Task: estimate the LDA (VWN) result for SnGaIn2Ti12 (P-6m2).
Answer: D(E) averaged from about 0.4 eV below to about 0.4 eV above EF 1.170 states/eV per atom

Task: estimate the PBE+U result for Pd3EuP (P4/nmm).
Answer: max. atomic spin moment ms 6.710 Bohr magnetons